We ran DFT (r2SCAN) on the (11-20) surface of Ni-Ag-In compound Ni2AgIn2 (P3m1, No. 156) (4.3 Å thick layer) (remark: doubtful) and found that its mean density of states in a window of roughly ±0.2 eV centred on EF is 0.676 states/eV per atom.
We ran DFT (r2SCAN) on Si substituting for Ga in NbPt9Ga2 (P4/mmm) (1 in 4) and found that its a is 3.951 angstrom, its lattice parameter c is 11.75 angstrom, its mean dopant–neighbour distance over the 12 closest atoms is 2.825 angstrom and its relative change in mean atomic volume is 0.500 %.
When Bi6Sn3Sb2As (C2/m, No. 12) is calculated with MACE-MPA-0 (machine-learned potential) (remark: doubtful: the cell and its end members may not have kept one structure), the alloy formation enthalpy from the R-3m parent compounds SnBi2Sb and SnBi2As is 3.360 meV atom⁻¹.
We ran DFT (r2SCAN) on a (110)-oriented slab of Pt-Pd compound Pt3Pd2 (slab thickness ca. 8 Å, Miller indices {100} referred to the underlying cubic lattice) and found that its work function Φ is 5.41 eV.
When the (11-20) surface of Sr2NiCu3Si2 (P3m1) (6.1 Å film) is calculated with DFT (PBEsol), the γ_surf is 1.23 J/m^2.
We ran hybrid DFT (HSE06) on a chlorine substitutional in rhombohedral graphite (carbon) (doped with 3.12% chlorine) and found that its computed energy gap between occupied and unoccupied states is 0.000 eV and its maximum site-projected spin moment is 0.059 μ_B.
We ran hybrid DFT (HSE06) on a phosphorus-for-boron substitution in ruthenium boride (Ru7B3) (P6_3mc, No. 186) (substituted fraction x = 1/12) and found that its mean density of states in a window of roughly ±0.4 eV centred on EF is 0.636 states/eV per atom.
When the Ag-Pd-Al compound Ag5PdAl (P1, No. 1) is calculated with SevenNet-0 (machine-learned potential), the K0 is 99 GPa.
When the (100) surface of lanthanum palladium antimonide (LaPd2Sb2) (P4/nmm, No. 129) (7.0 Å thick layer) is calculated with MACE-MPA-0 (machine-learned potential), the γ_surf is 0.75 J/m^2.
When a sheet of GeAsSe (C2/m) (1 layer) is calculated with HSE06+D3, the computed energy band gap is 1.38 eV.
We ran DFT (r2SCAN) on a gold-for-palladium substitution (site 1 of 3) in Ca-Pd compound Ca6Pd5 (C2/m, No. 12) (substituted fraction x = 1/15) and found that its mean density of states in a window of roughly ±0.4 eV centred on EF is 0.366 states/eV per atom.
We ran DFT (r2SCAN) on a zinc-for-silver substitution in Y-Pd-Ag compound Y2PdAg (Fm-3m, No. 225) (substituted fraction x = 1/8) (remark: doubtful: the k-mesh, or the interpolation on it, may be too coarse) and found that its mean dopant–neighbour distance over the 8 closest atoms is 3.063 angstrom.
We ran DFT (r2SCAN) on a neutral Se vacancy in YSeF (P4/nmm) (24-atom cell) and found that its computed maximum gap around the Fermi energy is 1.854 eV and its computed energy gap between occupied and unoccupied states is 0.000 eV.
When Ta7Mo (I4/mmm) is calculated with EAM (force field), the stiffness matrix element C44 is 88.08 GPa, the ν_VRH is 0.338, the polycrystalline longitudinal sound velocity is 4.282 km/s, the transverse sound velocity vt of the polycrystalline aggregate is 2.117 km/s and the θD^el is 271.8 K.
We ran DFT (r2SCAN) on the (100) surface of Ni-Ag-Zn compound NiAg2Zn5 (I4/mmm, No. 139) (10.0 Å thick layer) and found that its γ_surf is 1.15 J/m^2.
We ran MVS on Lu substituting for Nb in A15 Nb3Al (Pm-3n) (16.7% Lu) and found that its mean density of states in a window of roughly ±0.4 eV centred on EF is 1.101 states/eV per atom.